First-principles data

## La<sub>3</sub>Ag<sub>4</sub>Al<sub>4</sub> intermetallic in Immm
r2SCAN meta-GGA results
bare Drude plasma energy: 3.67 eV
lowest unscreened intraband plasma energy over electric-field directions: 2.86 eV
lowest plasmon energy: 11.80 eV
Q<sub>LSP</sub> (−ε′/ε″) at 633 nm: 0.23
solar energy absorption of an opaque layer: 40 %
fraction of daylight transmitted by a 10-nm-thick film: 37 %